Simulation summary

Ti9Hg3CN2 [P-3m1] by optPBE-vdW (remark: doubtful: it includes the strain energy of another functional's geometry) -> formation energy -0.76 eV per atom